Calculated properties

Sr2SbSnP in P-1, No. 2, point defect Cd(Sb), 1 in 6 by TM → net spin magnetisation per cell 0.970 μB
Hf2ZrTi2S10 in P3m1, Br substituting for S (site 8 of 10), 1 in 30 by r²SCAN+rVV10 (remark: doubtful) → net spin magnetisation per cell 0.435 μB, maximum local spin moment 0.062 μB
K2Na3AuO4 in C2/m, No. 12, neutral point defect V(K), 30-atom cell by r²SCAN → net spin magnetisation per cell 1 μB, maximum local spin moment 0.114 μB
TaFe4In in F-43m, No. 216, neutral point defect Ta(Fe), 24-atom cell by HSE06 → net spin magnetisation per cell 31.53 μB, maximum local spin moment 2.679 μB
γ-GaSe, point defect Mo(Se) (site 2 of 2), 1 in 14 by HLE16 → net spin magnetisation per cell 4.001 μB, maximum local spin moment 3.434 μB
Lu2ScAlO6 in C2/m, No. 12, neutral point defect V(Lu), 40-atom cell by r²SCAN → net spin magnetisation per cell 3 μB, maximum local spin moment 0.754 μB
VMo2CrO6 in R3, No. 146, neutral point defect Mo(i), 40-atom cell by PBEsol (remark: doubtful: the moment doesn't fit the electron count, so bands are partly filled on this k-mesh) → net spin magnetisation per cell 1.762 μB, maximum local spin moment 1.026 μB
wurtzite ZnS in P63mc, Ru substituting for Zn, 1 in 18 by PBEsol (remark: doubtful: a missing or small moment may come from starting with too little spin, or none) → net spin magnetisation per cell 2 μB, maximum local spin moment 1.071 μB